Simulation summary

Cs3H2F (110) surface (I4/mmm), 6.1 Å thick layer
functional: PBEsol
calculated band gap: 2.4 eV

Zr2Co2Sn (100) surface (P4/mbm), 14.2 Å thick layer
functional: HSE06
calculated band gap: 0.0 eV

Sb2Si2O7 (C2/m)
functional: DD-r²SCANH
calculated band gap: 4.1 eV

SrAu2Ga2Sn (11-20) surface (P-3m1), 9.0 Å thick layer
functional: PBEsol
calculated band gap: 0.0 eV